HISS run on a Si dangling bond (backed by three O) near the interface of SiO2 on the polar faces of 4H-SiC, 4.6 Å into the amorphous SiO2 from interface 1, the Si face, (0001), of 4H-SiC against SiO2 (remark: one site in one model; the same calculation in HSE06 missed its lab check) finished: Fermi level above the 4H-SiC VBM at which charge states +1 and 0 have equal formation energy = 2.41 eV, Fermi level above the 4H-SiC VBM at which charge states 0 and -1 have equal formation energy = 3.63 eV
B2GP-PLYP-D3(BJ)//ωB97X-D3(BJ) run on the gas-phase dissociative electron attachment e⁻ + Ru(EtCp)Et(CO)2 → RuEt(CO)2⁻ + EtCp (remark: not checked against measurements) finished: thermodynamic threshold energy at 0 K = 2.02 eV
DFT-PBEsol run on hydroxylated m-HfO₂(1̄11) with 2.3 terminal and 2.3 bridging OH groups per nm², band of the Zn-C stretch of CH2 bonded to C and Zn (one mode per cell) at the reacting site after the step O-H* + ZnEt2 → O-ZnEt* + C2H6, cell area 1.3 nm² (remark: such values missed their lab check in r2SCAN+rVV10; the product may have lower forms) finished: ω_harm = 542 cm-1
optB88-vdW//r2SCAN+rVV10 run on amorphous SiO2 with 4.1 OH per nm², reaction O-H* + Hf(OtBu)4 → O-Hf(OtBu)3* + tBuOH (Hf(OtBu)4 = tetrakis(tert-butoxo)hafnium) at a full inhibitor layer of bis(dimethylamino)dimethylsilane (bound by SiMe2(NMe2)2 + H* → SiC4H12N* + C2H7N; 2.1 per nm²), less one molecule per cell,, 1.45 nm² cell (remark: not checked against measurements; crowded by its periodic images; one patch of a glass that a learned potential made; the reference layer relaxed to a lower form; the slab has a lower form) finished: activation barrier from the adsorbed state = 0.60 eV
harmonic transition-state theory on rev-vdW-DF2 run on reaction NbCp2* → Nb(cyclo[CCHCHCHCH])(Cp)* + H* on Si-terminated NbSi2(10-12) (remark: this method missed its lab check on barriers) finished: log₁₀ of the forward rate constant kf (s⁻¹) at 200 °C = 11.6, log₁₀ of the forward rate constant kf (s⁻¹) at 300 °C = 11.9, log₁₀ of the forward rate constant kf (s⁻¹) at 400 °C = 12.2, lg(k_rev/s⁻¹) at 300 °C, site-normalised, unit coverages = 4.2
ωB97M-V//r2SCAN+rVV10 run on SiF₂ on Si(100)-(2×1) with each dimer atom capped by a single Cl, adsorbed as the whole molecule, 0.85 per square nanometre (remark: not checked against measurements; at best metastable, as a reacted form is lower in r2SCAN+rVV10) finished: adsorption energy (negative if bound) = -0.21 eV
PBEsol + Landauer transport run on W at the symmetric (101̄2)[12̄10] tilt GB in Ru (hcp), substitutional at Ru site, 1.46 solute atoms/nm² (remark: the same calculation in r2SCAN missed its lab check on pure metals' clean boundaries; may not be converged) finished: solute-induced increase in specific grain boundary resistance = 0.002 fΩ m², areal resistance = 0.547 fΩ m², mean electron reflection probability = 48.7 %, Landauer–Büttiker conductance per unit area = 0.8903 ×10¹⁵ S/m²
binary-encounter-Bethe (BEB) theory on Hartree-Fock orbitals with an ωB97M-V threshold run on gaseous Zn(OSiMe3), name: (trimethylsiloxo)zinc (remark: not checked against measurements) finished: total electron-impact ionization cross section at 10 eV = 0.184 Å², total electron-impact ionization cross section at 12 eV = 0.660 Å², total electron-impact ionization cross section at 15 eV = 2.00 Å², total electron-impact ionization cross section at 20 eV = 5.65 Å², total electron-impact ionization cross section at 30 eV = 10.8 Å², total electron-impact ionization cross section at 50 eV = 15.0 Å²